First-principles data

Within r2SCAN, a Bi atom occupying a Te lattice site (site 7 of 8) in HgCd6MgTe8 [Pm, no. 6] (on 1 of 16 sublattice sites) (remark: doubtful: the moment doesn't fit the electron count, so bands are partly filled on this k-mesh) is found to have a total spin magnetic moment of the cell of 0.778 Bohr magnetons and a maximum atom-resolved spin moment of 0.231 Bohr magnetons.
A (001)-oriented surface of MnCaF6 [Fm-3m, no. 225] (film 8.1 angstroms in thickness) was studied in r2SCAN, where its E_vac − E_VBM equals 9.15 eV.